Computed values

formula; system; method; remark; net spin within the atom's Voronoi cell [electrons]
baddeleyite-type HfO2; Sc atom occupying a Hf lattice site next to an O monovacancy, charge +2, spin 1/2, on the O site with 3 Hf at a mean 2.08 Å, about C1 symmetry, nucleus: Hf with 7 O at 2.04 to 2.31 Å, 2.31 Å from the atom with the most spin; DD-PBE0 on HSE06 geometries; -; -0.009
4H-SiC; Al atom occupying a Si lattice site next to F at an interstitial site, 4H polytype, charge -1, spin 1/2, on the hexagonal site of Si, about C1 symmetry, nucleus: Si with 4 C at 1.83 to 1.89 Å, 1.83 Å from the atom with the most spin, mean of 2 alike; DD-PBE0 on HSE06 geometries; this charge is never the stable one; 0.012